Computed values

Compound & Symmetry & Theory & Formation energy [eV per atom] \\
\hline
barium europium iridium oxide (Ba$_3$EuIr$_2$O$_9$) & C2/c, No. 15 & r2SCAN & -2.24 \\
KBBr$_3$ & P2$_1$/c, No. 14 & r2SCAN+rVV10 & -1.12 \\
intermetallic Ni$_{14}$PdCu & Amm2, No. 38 & r2SCAN & 0.04 \\
potassium sodium calcium bromide (K$_2$NaCaBr$_5$) & Cmc2$_1$, No. 36 & r2SCAN+rVV10 & -2.03 \\